We ran r2SCAN+rVV10 on the (110) surface plane of BaSn3S4 (Pm) and found that its surface energy per unit area is 0.5 J/m².

When the (100) surface plane of ordered Mg0.2Zn0.8Te (I-4) is calculated with r2SCAN, the surface energy per unit area is 0.4 J/m².

We ran r2SCAN+rVV10 on the (001) surface plane of BiSnSe2F (P4/nmm) and found that its surface energy per unit area is 0.3 J/m².

When the (100) surface plane of G-phase Hf6Ni16Ge7 (spin polarization neglected) is calculated with r2SCAN, the surface energy per unit area is 2.3 J/m².

When the (113) surface plane of Fe3Co4Ga (P4/mmm) is calculated with r2SCAN, the surface energy per unit area is 2.6 J/m².

We ran r2SCAN+rVV10 on the (001) surface plane of Cu2CdSnSeS3 (Cm) (remark: may be polar) and found that its surface energy per unit area is 1.1 J/m².

When the (01-12) surface of Y2CoNi5 (R3m) is calculated with r2SCAN, the surface energy per unit area is 1.8 J/m².

We ran r2SCAN+rVV10 on the (01-1) surface plane of SbTe2F6 (P-1) (remark: perhaps lowered by a distortion) and found that its surface energy per unit area is 0.2 J/m².